First-principles data

[r2SCAN, for one domain at 0 K] half-Heusler lithium zinc antimonide: absolute value of the piezoelectric charge constant d33 along the c axis = 0.0 pC/N
[r2SCAN, for one domain at 0 K] LaRhTe (#216): absolute value of the piezoelectric charge constant d33 along the c axis = 0.0 pC/N